Formula	System	Method	Remark	Result
CH₃CH(CH₂)NC(CH₃)NC(CH₂)CH₃* fragmentation step giving CH₃C(CH₂)NC(CH₃)N* + CH₃CHCH₂* on an Cu(111) slab	-	harmonic transition-state theory on RPBE//rev-vdW-DF2	-	log₁₀ of the forward rate constant k_f (s⁻¹) at 200 °C 0.6; log₁₀ of the forward rate constant k_f (s⁻¹) at 300 °C 2.9; log₁₀ of the forward rate constant k_f (s⁻¹) at 400 °C 4.6; log10 of the reverse rate coefficient in s⁻¹ per surface site at 300 °C, for unit coverages of the reacting species 0.0
w-AlN	carbon incorporated on the aluminum sublattice, in its lowest form at each charge	HSE06	not checked against measurements	ΔE_form at ε_vol = -1.5% (hydrostatic), q = -1, E_F at VBM -112 meV; ΔE_form at ε_vol = +1.5% (hydrostatic), q = -1, E_F at VBM 101 meV; change in defect formation energy at -2% biaxial strain in the (001) plane for charge state -1, with the Fermi level at the VBM -29 meV; change in defect formation energy at +2% biaxial strain in the (001) plane for charge state -1, with the Fermi level at the VBM -68 meV; formation energy at -1% strain under [100] uniaxial stress relative to the unstrained crystal, charge state -1, energetically most favourable orientation, Fermi level at the valence band maximum -91 meV; formation energy at +1% strain under [100] uniaxial stress relative to the unstrained crystal, charge state -1, energetically most favourable orientation, Fermi level at the valence band maximum -58 meV